Calculated properties

amorphous InGaZnO4 with a surface OH density of 6.9 nm⁻², surface Zn atom (bonded to 4 O; 2.5 Å below the adsorbate-free surface's top heavy atom) beside intact adsorbed InCl3, coverage 0.86 per nm²
functional: r2SCAN+rVV10
remark: one small patch, and a learned potential made the glass; the surface is metastable, as it has a lower form; partly dissociated, with a bond stretched by over 18%; a bond of the surface opens
distance from Zn to its nearest bonded O neighbour: 1.89 Å
longest Zn–O bond length: 2.04 Å

isolated Li⁰–Be⁰ atom pair, lowest electronic state found, relative to the separate atoms
functional: scalar-relativistic ωB97M-V
remark: not checked against measurements
pair potential V(r) at r = 2 Å: 0.257 eV
pair potential V(r) at r = 2.2 Å: -0.097 eV

amorphous ternary oxide containing gallium and zinc in a mole ratio of 1 to 1, H atom (neighbours Ga at 1.63 Å (which has 4 O), Zn at 1.86 Å (4 O); nearest O at 2.52 and 2.54 Å) at an O vacancy holding one H (charge 0; as H on metal; the missing O was bonded to 2 Ga and 1 Zn; nearest metals Zn at 1.8 Å, Ga at 1.9 Å, Zn at 2.5 Å, Ga at 2.8 Å and Ga at 3.3 Å)
functional: HSE06 on r2SCAN geometries
remark: a learned potential made the glass; this form is never the stable one in HSE06
Ns↑ − Ns↓ in the atom's PAW sphere: 0.001 electrons

gas-phase dissociative electron attachment e⁻ + WCp(NO) → WCp + NO⁻
functional: B2GP-PLYP-D3(BJ)//ωB97X-D3(BJ)
remark: not checked against measurements; a ground state's spin is unsure; a structure keeps a stray imaginary mode
thermodynamic energy threshold E_thr at 0 K: 3.62 eV

polar orthorhombic (Pca21) ZrO2 with Cr on 6.25% of the cation sites and compensating vacancies on 1.56% of the O sites, stress-free, one quasi-random Zr30Cr2O63 cell, lowest unconstrained path found for polarization reversal in 32 formula units
functional: r2SCAN+rVV10
remark: not checked against measurements; the saddle is unconfirmed
activation barrier for ferroelectric switching: 27.8 meV per formula unit

reaction RhF6(g) + Al(CH3)3(g) + 3 H2(g) → RhAl(s) + 3 CH3(g) + 6 HF(g)
functional: RPBE//rev-vdW-DF2
remark: this method missed its lab check, putting depositions too far uphill
electronic energy of reaction: -4.47 eV
free energy change of the reaction at 200 °C, 1 bar of each gas: -7.12 eV
free energy change of the reaction at 300 °C, 1 bar of each gas: -7.70 eV
free energy change of the reaction at 400 °C, 1 bar of each gas: -8.27 eV

HfO2(001) (monoclinic, hydroxylated, bridging OH at 7.6 nm⁻²), C atom (in C2H3O2; bonded to 3 H and C) of reacted acetic acid (split into C2H3O2 (on Hf) and H (on O)), coverage 0.95 per nm²
functional: r2SCAN on r2SCAN+rVV10 geometries
remark: other products may be lower
initial-state Bader charge of C (no core hole): 0.00 e
final-state Bader charge of C, including the core-hole charge: -1.11 e
Bader electron gain ΔN of the adsorbate in response to core ionization (overestimates the transferred charge): 0.12

Cl substituting for Si at the coincidence interface of B20 CoSi(001) with Ti(0001), substituting for Si 0.4 Å from the interface plane, one solute atom per 1.15 nm², matched at 6:15 surface cells, rotated by 0°, Ti strained by 3.4% and -0.5%
functional: r2SCAN
remark: not checked against measurements; an idealized interface, with no sites tried inside the Ti; the partner has distorted; a lower structure may exist; a lower, rearranged form isn't counted; the host has moments that may be an artifact; the interface was relaxed in a higher electronic state
energy change on moving the solute from a substitutional site in bulk CoSi to the segregation site: -2.73 eV

CH3C(O)CHC(C)O(ads) → CH3C(O)CHCC(ads) + O(ads) on Si-terminated CoSi2(111)
functional: rev-vdW-DF2
C-O bond length in the transition state (breaking bond): 1.85 Å
transition-state imaginary-mode wavenumber with immobile slab atoms, sign dropped: 320 cm⁻¹
net charge on the adsorbate at the saddle point (Bader partitioning): -3.68 e
ZPE(TS) − ZPE(reactant state): -0.06 eV

surface reaction Mo(NH2)Br2(ads) + H(ads) → Mo(NH2)Br(ads) + HBr(ads) on Mo/N-terminated β-Mo2N(001)
functional: harmonic transition-state theory on rev-vdW-DF2
remark: this method missed its lab check on barriers; close to its periodic image, so may depend on the cell's size; no saddle, and the path may rise further
log10 of the site-normalized forward rate constant in s⁻¹ at unit coverages, 200 °C: -11.0
log10 of the site-normalized forward rate constant in s⁻¹ at unit coverages, 300 °C: -6.7
log10 of the site-normalized forward rate constant in s⁻¹ at unit coverages, 400 °C: -3.6

amorphous Al2O3 (7.2 F nm⁻²), reaction AlH* + F* + SiH4(g) → AlH2* + SiH3F(g) at a top Al atom (originally bonded to 2 O and 2 F), 1.11 nm² cell
functional: RPBE//r2SCAN+rVV10
remark: not checked against measurements; a state may be metastable; one patch of a glass that a learned potential made; the surface is metastable, as it has a lower form
ligand-uptake reaction energy: 0.82 eV

amorphous In-Zn oxide (In:Zn = 2:1), Zn atom (bonded to 4 O; 3.66 Å from the defect) at an O vacancy (charge +2; the missing O was bonded to 3 In; nearest metals In at 2.1 Å, In at 2.6 Å, In at 3.4 Å, In at 3.5 Å and In at 3.5 Å)
functional: r2SCAN
remark: not checked against measurements; a learned potential made the glass; without the cell's charged background, about 0.2 eV higher per unit of positive charge; with the core hole its sign may differ
initial-state Zn 1s core-level binding energy shift relative to the Zn average in the defect-free film: 0.43 eV
Zn 1s binding energy shift in the initial-state approximation, relative to the same atom without the defect: 0.32 eV

diffusion of the As interstitial or interstitialcy along the Σ5 (310)[001] symmetric tilt grain boundary in diamond-cubic Si, charge 0
functional: PBEsol
remark: not checked against measurements
diffusion barrier along [001]: 0.56 eV
diffusion barrier along [1-30]: 0.72 eV
excess migration barrier over bulk for the easiest direction: 0.31 eV
migration barrier in the easiest direction minus the bulk's, plus the segregation energy: -0.99 eV

a-Si3N4 surface bearing 4.3 NH2 groups and 4.3 NH groups per nm², reaction MoOF4 → MoOF3* + F* (opening one of the surface's Si-N bonds), 1.16 nm² cell, gas at 10 Pa
functional: transition-state theory on optB88-vdW//r2SCAN+rVV10
remark: r2SCAN+rVV10 missed its lab check on sticking probabilities; an electron probably moves on adsorption; its edge-sharing tetrahedra may be unusually reactive; one patch of a glass that a learned potential made; the slab has a lower form
decadic logarithm of the rate coefficient in s⁻¹ for reaction out of the adsorbed state at 250 °C: 6.0

quartz (silica) (P3221), F_i-H_i pair, net spin 1 μB at charge +1 and 0 μB at charge 0, in a metastable form at charge 0
functional: r2SCAN
remark: one charge would lose its carrier to a band; this method missed its lab check
E(1+/0) - E_VBM: -0.18 eV
donor ionization energy (1+/0): 6.78 eV

gaseous Ni(OH)(acac), name: (acetylacetonato)(hydroxo)nickel
functional: ωB97M-V//ωB97X-D3(BJ)
remark: not checked against measurements; spin-contaminated
vertical IE: 8.92 eV